The point defect Ba_Rb in Rb2PdCl4F2 (space group C2/m, #12) (on 1 of 8 sublattice sites) was studied in r2SCAN, where its unit cell dimension a equals 11.67 Å, its lattice parameter b equals 6.770 Å, its unit-cell edge length c equals 6.915 Å, its average distance from the impurity site to its closest neighbour equals 2.680 Å and its per-atom volume change ΔV/V0 equals -2.131 %.

The point defect Ge_Ga (next to 2 As and 2 P) in Ga3Al2P2As3 (space group C2, #5) (16.7% Ge doping) was studied in r2SCAN, where its unit cell dimension a equals 12.59 Å, its lattice parameter b equals 5.596 Å, its unit-cell edge length c equals 8.876 Å, its average distance from the dopant site to its 4 nearest neighbors equals 2.475 Å and its per-atom volume change ΔV/V0 equals 1.074 %.

The point defect Cu_Cd (site 1 of 2) in Cd2Zn2Se3Te (space group R3m, #160) (on 1 of 8 sublattice sites) was studied in r2SCAN, where its unit cell dimension a equals 4.204 Å, its unit-cell edge length c equals 41.71 Å, its average distance from the dopant site to its 4 nearest neighbors equals 2.434 Å and its per-atom volume change ΔV/V0 equals -2.292 %.

The point defect Br_S (site 1 of 2) in PbSnSSe (space group Cm, #8) (on 1 of 9 sublattice sites) was studied in r2SCAN, where its unit cell dimension a equals 7.510 Å, its lattice parameter b equals 12.76 Å, its unit-cell edge length c equals 7.462 Å, its average distance from the dopant site to its 6 nearest neighbors equals 3.211 Å and its per-atom volume change ΔV/V0 equals 1.173 %.